| Crystal | Symmetry | System | Theory | Remark | Result |
|---|---|---|---|---|---|
| LaSc5O9 | Cm | -2.4% uniaxial strain along [010], other dimensions held | DFT-PBEsol | without LO-TO splitting | highest zone-center phonon 686 cm⁻¹ |
| PSeBr | R3m | - | PET-OMat-S+D3(BJ) (machine-learned potential) | - | elastic constant C44 6.71 GPa; Poisson's ratio (Hill average) 0.266 |
| CdZnSn | P6_3mc | at the lattice parameters of MgZnSn | DFT (LDA) | - | density of states within about 0.2 eV of the Fermi level 0.328 states/eV per atom |
| MnFe2Zn4 | R-3m | - | GAM | - | computed band gap 0.00 eV |